With rVV10, we obtain for MoMn2Al in Fm-3m (-4.5% biaxial strain in the (001) plane) an atomic volume of 12.4 A^3/atom.